compound; case; theory; remark; result
N interstitial near the amorphous SiO2/amorphous InGaZnO4 interface; 1.8 Å into the amorphous InGaZnO4 from interface 2, bonded to 1 Ga + 2 O at charge +3, bonded to 1 In + 1 O + 1 Si + 1 Zn at charge -1; HSE06 hybrid DFT; "one site in one model; this method missed its lab check"; isotropic hyperfine coupling constant A_iso of the 14N nucleus with the most spin density, charge state +1 26.6 MHz
interstitial N near the interface of amorphous HfO2 on amorphous InGaZn4O7; 0.6 Å into the amorphous HfO2 from interface 2, bonded to 3 O at charge +5, bonded to 1 Hf + 1 In + 1 O + 1 Zn at charge -1; HSE06 hybrid DFT; "one site in one model; its depth differs with its charge; this method missed its lab check"; isotropic hyperfine coupling constant A_iso of the 14N nucleus with the most spin density, charge state +4 104.1 MHz
nitrogen substituting for oxygen near the interface of amorphous Al2O3 on amorphous InGaZn4O7; 2.3 Å into the amorphous Al2O3 from interface 1, at a site bonded to 4 Al; HSE06 hybrid DFT; "one site in one model; this method missed its lab check"; isotropic hyperfine coupling constant A_iso of the 14N nucleus with the most spin density, charge state 0 24.3 MHz
nitrogen substituting for oxygen near the interface of amorphous Al2O3 on amorphous In3GaZn2O8; 6.9 Å into the amorphous In3GaZn2O8 from interface 1, at a site bonded to 1 Ga + 1 In + 2 Zn; HSE06 hybrid DFT; "one site in one model; this method missed its lab check"; isotropic hyperfine coupling constant A_iso of the 14N nucleus with the most spin density, charge state +3 18.3 MHz
near-interfacial V_O defect with one N atom added, a-HfO2 on a-SiO2; 5.5 Å into the amorphous HfO2 from interface 1; HSE06 hybrid DFT; "one site in one model; this method missed its lab check"; isotropic hyperfine coupling constant A_iso of the 14N nucleus with the most spin density, charge state 0 28.5 MHz